We ran HSE06 on Mg3P2O8 (Cmce) (-1% biaxial strain in the (001) plane) and found that its theoretical minimum vertical band gap is 7.655 eV.
When MgGaAlSe2STe (P1) is calculated with PBEsol, the theoretical minimum vertical band gap is 1.979 eV.
When NaCl-type BaS (under biaxial strain of +0.8% in the (111) plane) is calculated with QSGW, the theoretical minimum vertical band gap is 4.269 eV. Experiment gives unstrained BaS (NaCl structure, Fm-3m) a smallest direct gap of 3.94 eV (2 K, at X).
We ran DD-r2SCANH on C10H4N2S2 (P-1) (under 4 GPa) and found that its theoretical minimum vertical band gap is 3.127 eV.